With r²SCAN+D3(BJ)-ATM, we obtain for the (001) surface plane of rocksalt scandium(III) nitride (15.8 Å film) an electron affinity of 3.37 eV.
With rSCAN, we obtain for an isolated sheet of TiTe$_2$ (titanium(IV) telluride) a density of states N(E) averaged over approximately E$_F$ ± 0.4 eV of 0.370 states/eV per atom.